Computed values

Formula & Space group & Case & Functional & Remark & Result \\
\hline
2H-tungsten(IV) selenide & - & +2.25% shear deformation between [1-100] and [11-20] & HSE06+D3 & - & lowest Γ-point phonon frequency excluding acoustic modes (imaginary reported as negative) 20.53 cm-1 \\
monoclinic WAlO4 & C2/m, #12 & biaxially strained by +2% in the (001) plane & r²SCAN & - & elastic strain energy 10.55 meV/atom; mean biaxial stress (tension positive) 8.447 GPa \\
orthorhombic Y3NbN4 & Cmmm, #65 & - & PBEsol & - & cell volume per atom 13.0 Å3/atom \\
orthorhombic Rb2PdTeSe & Imm2, #44 & - & PET-OMat-S (machine-learned potential) & - & cell volume per atom 33.5 Å3/atom \\
hexagonal IrRh & P-6m2, #187 & - & r²SCAN & - & cell volume per atom 14.0 Å3/atom \\
tetragonal ordered LaOCl0.5I0.5 & P4mm, #99 & - & r²SCAN & without LO-TO splitting & highest Γ-point phonon frequency 464 cm-1 \\
Ba2ZnF6 & P-3m1 & - & LDA & - & cell volume per atom 13.4 Å3/atom \\
Ag2NiCu & P4/mmm & - & LDA & doubtful: it includes the strain energy of another functional's geometry & E_f 0.20 eV atom⁻¹ \\